formula & symmetry & case & functional & remark & result \\
\hline
Tl2Ga2S3Te & Pm & - & PET-OMat-S (machine-learned potential) & doubtful: it relaxed to a cell whose proportions differ from the given one's by over 8% & volume 27.8 A^3/atom \\
La$_2$AgSi & Fm$\bar{3}$m, cubic & - & optB86b-vdW & - & bulk modulus B 63 GPa \\
CaSiSeO$_6$ & P312, trigonal & - & SevenNet-l3i5 (machine-learned potential) & - & volume 11.4 A^3/atom \\
BaBe$_2$MgB$_2$O$_6$F$_2$ & P$\bar{3}$, trigonal & - & PET-OMat-S (machine-learned potential) & without LO-TO splitting & top zone-centre optical mode 1227 cm-1 \\
Ag2HgSiS4 & Pmn21 & -4.5% biaxial strain in the (001) plane & HSE06 hybrid DFT & - & calculated energy band gap 1.66 eV \\
Rh$_3$Zn & Imm2, orthorhombic & biaxially strained by +1.5% in the (100) plane, cell otherwise fixed & r2SCAN meta-GGA & - & mean nearest-neighbour (NN) spacing 2.660 Å; shortest Zn–neighbor distance in the first coordination shell 2.657 Å; distance from zinc to the furthest atom in its first coordination sphere 2.764 Å \\
Al2O & I41/amd & - & HSE06 hybrid DFT & doubtful: it includes the strain energy of another functional's geometry & formation energy -1.15 eV per atom \\
BaTeCl & C2/m, monoclinic & - & M11-L & - & directional harmonic mean hole mass ⟨1/m$_h$*⟩⁻¹ 1.522 m_0 \\
Cs$_2$FeBrF$_6$ & I4/mmm, tetragonal & magnetic moments reversed on every other (101) plane & PBEsol+SOC & - & magnetic moment 0.00 μ_B/atom \\
ZrMo3S5Te3 & P3m1 & - & r²SCAN+D3(BJ) & - & N(E) within ~0.4 eV of E$_F$ 0.206 states/eV per atom; DOS spin polarization near E$_F$ 25.32 %; largest on-site spin moment 0.395 Bohr magnetons \\
ScHfNO$_2$ & I2$_1$2$_1$2$_1$, orthorhombic & biaxially strained by +1% in the (001) plane & HSE06 hybrid DFT & - & calculated minimum direct band gap 3.905 eV; directional harmonic mean hole mass ⟨1/m$_h$*⟩⁻¹ 0.893 m_0; E$_{strain}$ 3.079 meV per atom; average of the two in-plane principal stresses (tension taken as positive) 4.281 GPa \\
Be$_2$Cl$_3$I & Cm, monoclinic & - & PBEsol+D3(BJ) & - & formation energy -1.35 eV per atom \\
Sr2Al3GaSe8 & Pm & - & HSE06 hybrid DFT & - & average distance from the Sr site to its 8 nearest neighbors 3.287 Å \\
PtNi$_2$Sn$_4$ & R$\bar{3}$m, rhombohedral & - & optB88-vdW & - & N(E) within ~0.2 eV of E$_F$ 0.363 states/eV per atom \\
Ag$_4$CuNiSn$_2$ & Pm, monoclinic & +1% strain applied along the [100] axis & DFT (PBEsol) & - & volume 16.5 A^3/atom \\
beta1-potassium hexafluorouranate(IV) & - & - & HSE06 hybrid DFT & - & magnetic moment 0.22 μ_B/atom \\
MgB$_4$ (magnesium tetraboride) & Pnma, orthorhombic & biaxially strained by +2.4% in the (100) plane & DFT (PBEsol) & - & average electron effective mass 0.42 m_0 \\
HfTi$_3$O$_8$ & C2/m, monoclinic & - & DFT (PBEsol) & - & directional harmonic mean hole mass ⟨1/m$_h$*⟩⁻¹ 2.599 m_0 \\
Mg$_3$HgZnS$_5$ & R3m, rhombohedral & biaxially strained by +1% in the (11$\bar{2}$0) plane & r2SCAN meta-GGA & - & volume 22.9 A^3/atom \\
Si$_3$N & Cmmm, orthorhombic & pressure: 4.5 GPa & r²SCAN+rVV10 & - & ρ 1.809 g/cm3; mean nearest-neighbour (NN) spacing 1.915 Å; shortest N–neighbor distance in the first coordination shell 1.122 Å; distance from nitrogen to the furthest atom in its first coordination sphere 1.122 Å; relative volume variation -31.31 % \\
RuNi$_3$Ge$_2$Si$_2$ & Amm2, orthorhombic & - & DFT (PBEsol) & - & volume 12.5 A^3/atom \\
NaGeBiTe$_3$ & P3m1, trigonal & -1% strain applied along the [0001] axis & HSE06 hybrid DFT & - & a-axis length 4.368 Å; cell parameter along the c axis 11.15 Å; ρ 6.198 g/cm3; mean nearest-neighbour (NN) spacing 3.066 Å; shortest Ge–neighbor distance in the first coordination shell 2.901 Å; distance from germanium to the furthest atom in its first coordination sphere 3.180 Å \\
Sc$_2$IrCu & Fm$\bar{3}$m, cubic & - & DFT (PBEsol) & - & C$_{44}$ 65.42 GPa; Poisson's ratio ν$_H$ in the Hill approximation 0.342; longitudinal wave velocity of the polycrystalline aggregate 4.806 km s⁻¹; transverse wave speed c$_T$ in a polycrystalline solid 2.355 km s⁻¹; Debye temperature Θ$_D$ from the average sound velocity 310.3 K \\
Nb3MnFe2 & P4/mmm & - & AM05 & doubtful & magnetic moment 0.28 μ_B/atom \\